crystal; space group; system; theory; remark; result
fluorinated monoclinic HfO2(001), with 7.6 bridging F per nm²; -; O atom (bonded to C, and to Hf of the surface) of intact adsorbed HCOOH, coverage 0.95 per nm²; r2SCAN ΔSCF on r2SCAN+rVV10 geometries; "not checked against measurements; one of several forms of this termination; the surface is metastable, as it has a lower form"; "O 1s binding energy minus that of O bonded to C in gaseous HCOOH -0.20 eV; initial-state component of the O 1s binding energy shift with respect to O bound to C in gaseous HCOOH 1.49 eV; final-state term of ΔBE(O 1s) vs. gas-phase HCOOH (reference O bonded to C) -1.69 eV"
amorphous SiO2 on amorphous InGaZnO4; -; "O atom (bonded to 1 Si at 1.59 Å and 1 Zn at 1.88 Å with an angle of 134°; 1.7 Å from the defect's centre; 0.7 Å into the amorphous InGaZnO4 from the interface) at interstitial H (charge +1; 2.5 Å into the amorphous InGaZnO4 from the interface) in a stack"; HSE06 ΔSCF; "atoms' shifts narrowly missed their lab check; one small model of the interface"; O 1s core-level shift with respect to the mean binding energy in the interior of a-InGaZnO4 without the defect 0.54 eV
ordered Hf0.5Zr0.5O2; Pc; La_Zr-H_i associate, polar orthorhombic phase, Hf and Zr in alternate (001) planes, charge -2, atom: O with 2 Hf at 2.05 to 2.28 Å, 1 Zr at 2.17 Å, 1 La at 2.32 Å and 2 O at 2.37 to 2.38 Å, 2.3 Å from the defect; HSE06 ΔSCF on r2SCAN geometries; such values missed their lab check; "O 1s core-level shift relative to the same site in the perfect crystal -0.36 eV; O 1s core-level shift with respect to the site-averaged pristine bulk value -0.60 eV"
amorphous Al2O3 with 7.2 F per nm²; -; O atom (bonded to C, and to Al of the surface) of intact adsorbed CO2, coverage 0.90 per nm²; r2SCAN ΔSCF on r2SCAN+rVV10 geometries; "not checked against measurements; one small patch, and a learned potential made the glass; the surface is metastable, as it has a lower form"; "O 1s binding energy minus that of O bonded to C in gaseous CO2 1.09 eV; initial-state component of the O 1s binding energy shift with respect to O bound to C in gaseous CO2 2.25 eV; final-state term of ΔBE(O 1s) vs. gas-phase CO2 (reference O bonded to C) -1.16 eV"
amorphous In-Ga-Zn-O (In:Ga:Zn = 2:1:1); -; O atom (of those within 4 Å) whose 1s level changes most at an O vacancy holding one H (charge +1); LAK ΔSCF on r2SCAN geometries; "not checked against measurements; a learned potential made the glass; without the cell's charged background, about 0.2 eV higher per unit of positive charge; some sites include a lasting rearrangement of the glass"; "site-averaged O 1s CLS (24 sites, site BE minus mean O BE in the defect-free film) 0.26 eV; shift in O 1s core-electron binding energy (ΔCEBE) from the O average of the film without defects, minimum of 24 sites -0.51 eV; XPS binding-energy shift of O 1s from the oxygen average in the defect-free film (highest value among 24 sites) 0.84 eV; site-averaged oxygen 1s core-electron binding energy shift (ΔCEBE) for the 5 sites bonded to 3 indium and 1 gallium atoms, relative to the oxygen mean in the defect-free film 0.48 eV"
amorphous HfO2 on amorphous In2O3; -; "O atom (bonded to 3 In at 2.06 to 2.28 Å; 3.4 Å from the defect's centre; 5.4 Å into the amorphous In2O3 from the interface) at Al on In's site with added H (charge +1; 3.5 Å into the amorphous In2O3 from the interface) in a stack"; HSE06 ΔSCF; "atoms' shifts narrowly missed their lab check; one small model of the interface; includes a wider rearrangement of the stack"; O 1s core-level shift with respect to the mean binding energy in the interior of a-In2O3 without the defect -0.15 eV
amorphous In-Ga-Zn-O (In:Ga:Zn = 3:2:1); -; "O atom (of those within 4 Å) whose 1s level changes most at an O vacancy holding one H (charge -1; with two electrons trapped on metals)"; r2SCAN ΔSCF; "not checked against measurements; a learned potential made the glass; without the cell's charged background, about 0.2 eV higher per unit of positive charge; most sites may ionize in a larger cell; some sites include a lasting rearrangement of the glass; most sites are probably less stable than at charge +1"; "site-averaged oxygen 1s core-electron binding energy shift (ΔCEBE) for the 3 sites bonded to 3 indium and 1 zinc atoms, relative to the oxygen mean in the defect-free film -0.20 eV; average O 1s chemical shift for oxygen bonded to 1 In, 1 Ga and 1 Zn (5 sites, relative to the mean oxygen binding energy in the defect-free film) -0.42 eV"
monoclinic HfO2(010) between Mo(110) electrodes with 5.6 more O per nm²; -; "added O atom (bonded to 3 Hf at 2.07 to 2.11 Å; 3.8 Å into the monoclinic HfO2(010) from the electrode's outer plane) at interstitial O (3.8 Å into the monoclinic HfO2(010) from the electrode's outer plane) in a stack"; r2SCAN ΔSCF; "atoms' shifts narrowly missed their lab check; one small model of the interface; includes a wider rearrangement of the stack; atoms move off their sites; the shift's zero is unsure by a few tenths of an eV"; oxygen 1s core-electron binding energy relative to its average between 3 and 5.5 Å from the metal in defect-free monoclinic HfO2(010) -0.27 eV
film of SiO2 on (110) Si0.75Ge0.25 fully strained to Si; -; "O atom (bonded to 2 Si at 1.61 Å with an angle of 140°; 3.8 Å from the defect's centre; 3.5 Å into the amorphous SiO2 from the interface) at a Si dangling bond (backed by three Si, a centre of the Pb family) with added F (charge 0; 0.3 Å into the Si0.75Ge0.25 from the interface) in a stack"; r2SCAN ΔSCF on HSE06 geometries; "atoms' shifts narrowly missed their lab check; one small model of the interface"; defect-induced shift in the O 1s binding energy of the same atom -0.07 eV
bixbyite yttria; -; Hf_Y-O_i associate, charge -1, on the Y site with 6 O at 2.25 to 2.33 Å, atom: O with 1 Hf at 2.06 Å, 3 Y at 2.26 to 2.29 Å and 4 O at 2.50 to 2.66 Å, part of the defect; PBEsol ΔSCF on r2SCAN geometries; such values missed their lab check; O 1s core-level binding energy shift from the defect-free crystal -0.66 eV
amorphous In-Ga-Zn oxide (In:Ga:Zn = 3:1:2); -; "O atom (of a hydroxyl; neighbours Zn at 1.89 Å (which has 4 O), Zn at 1.97 Å (5 O); H at 0.968 Å; 0.97 Å from the defect) at interstitial H (charge -1; as a hydroxyl; nearest metals Zn at 2.4 Å, Zn at 2.5 Å, Ga at 2.9 Å, Ga at 3.2 Å and In at 3.3 Å)"; HSE06 ΔSCF on r2SCAN geometries; "a learned potential made the glass; it may ionize in a larger cell; metals trap two of the electrons, and in HSE06 such forms are almost never as stable as charge +1; includes a lasting rearrangement of the glass; without the cell's charged background, about 0.2 eV higher per unit of positive charge"; oxygen 1s core-level binding energy minus its mean value in the film without defects 1.16 eV
amorphous In-Zn oxide (In:Zn = 1:3); -; "hydroxyl's O at interstitial H (charge -1; with two electrons trapped on metals)"; HSE06 ΔSCF on r2SCAN geometries; "a learned potential made the glass; without the cell's charged background, about 0.2 eV higher per unit of positive charge; most sites may ionize in a larger cell; most sites include a lasting rearrangement of the glass; most sites are probably less stable than at charge +1"; "site-averaged O 1s CLS (29 sites, site BE minus mean O BE in the defect-free film) 1.00 eV; shift in O 1s core-electron binding energy (ΔCEBE) from the O average of the film without defects, minimum of 29 sites 0.09 eV; XPS binding-energy shift of O 1s from the oxygen average in the defect-free film (highest value among 29 sites) 1.79 eV; site-averaged oxygen 1s core-electron binding energy shift (ΔCEBE) for the 3 sites bonded to 2 indium and 1 zinc atoms, relative to the oxygen mean in the defect-free film 0.95 eV; site-averaged oxygen 1s core-electron binding energy shift (ΔCEBE) for the 14 sites bonded to 1 indium and 2 zinc atoms, relative to the oxygen mean in the defect-free film 1.01 eV; average O 1s binding energy shift of the 7 O atoms coordinated by 3 Zn, with respect to the O average in the defect-free film 0.97 eV"
amorphous HfO2 on amorphous In3GaZn2O8; -; "O atom (bonded to 3 Hf at 2.14 to 2.24 Å and 1 In at 2.29 Å; 0.5 Å into the amorphous HfO2 from the interface) in a stack"; r2SCAN ΔSCF on HSE06 geometries; "atoms' shifts narrowly missed their lab check; one small model of the interface"; O 1s core-level shift with respect to the mean binding energy in the a-HfO2 interior 0.54 eV
a-InZnO (In:Zn = 5:1); -; "O atom (neighbours In at 2.18 Å (which has 6 O), In at 2.19 Å (5 O), In at 2.21 Å (5 O), In at 2.36 Å (5 O); 3.35 Å from the defect) at an O vacancy holding one H (charge +1; as H on metal; the missing O was bonded to 1 In and 2 Zn; nearest metals Zn at 1.8 Å, Zn at 1.9 Å, In at 2.0 Å, In at 3.2 Å and In at 3.7 Å)"; r2SCAN ΔSCF; "not checked against measurements; a learned potential made the glass; without the cell's charged background, about 0.2 eV higher per unit of positive charge"; oxygen 1s core-level binding energy minus its mean value in the film without defects 0.30 eV
AlN(0001) with 75% OH and 25% H2O on the top-layer Al sites; -; "O atom (in C2H3O2; bonded to C, and to Al of the surface) of reacted acetic acid (split into C2H3O2 (on Al) and H (on O)), 1.00 nm⁻² coverage"; r2SCAN ΔSCF on r2SCAN+rVV10 geometries; "not checked against measurements; the slab has an unscreened polarization field; the surface is metastable, as it has a lower form; other products may be lower"; "O 1s binding energy minus that of O bonded to C in gaseous AcOH -0.86 eV; initial-state component of the O 1s binding energy shift with respect to O bound to C in gaseous AcOH 0.82 eV; final-state term of ΔBE(O 1s) vs. gas-phase AcOH (reference O bonded to C) -1.68 eV"
Mo(110)/a-Al2O3/Mo(110) (+6.2 O/nm²); -; "O atom (bonded to 3 Al at 1.76 to 1.94 Å; 2.7 Å from the defect's centre; 3.6 Å into the amorphous Al2O3 from the electrode's outer plane) at interstitial Cl (2.2 Å into the amorphous Al2O3 from the electrode's outer plane) in a stack"; PBEsol ΔSCF on r2SCAN geometries; "atoms' shifts narrowly missed their lab check; one small model of the interface; the stack has a lower, rebuilt form; includes a wider rearrangement of the stack; the shift's zero is unsure by a few tenths of an eV"; "shift in the oxygen 1s core-electron binding energy from its mean between 3 and 5.5 Å from the metal in defect-free amorphous Al2O3 -0.50 eV; initial-state component of the O 1s CLS vs. the mean line in defect-free a-Al2O3 at 3–5.5 Å from the metal -0.55 eV; core-hole screening contribution to the O 1s binding energy shift, referenced to the average over sites 3–5.5 Å from the metal in defect-free a-Al2O3 0.05 eV"